compound	space group	case	method	formation enthalpy [eV/atom]
Fe6GeAs	No. 166	-	PBEsol	-0.13
SnSiO3	No. 8	-	PBEsol	-2.03
Ga2AlN3	No. 156	P3m1 order with 33% unlike pairs	PET-MAD-S 1.6 (machine-learned potential)	-1.00
MoCr2Si6	No. 21	-	SevenNet-l3i5 (machine-learned potential)	-0.40